Simulation summary

Formula, Symmetry, Case, Theory, Result
(110)-oriented D03 triiron aluminide surface, -, film thickness 4.1 Å, GGA-PBE, electron work function 4.66 eV
rhombohedral InGaAl2O6, #146, "zinc at the indium position, on 1 of 4 sublattice sites", GGA-PBEsol, "a-axis length 5.012 Å; c-axis length 13.39 Å; ⟨d_NN⟩ (dopant site, 6-fold coordination) 2.124 Å; volumetric strain based on volume per atom -1.160 %"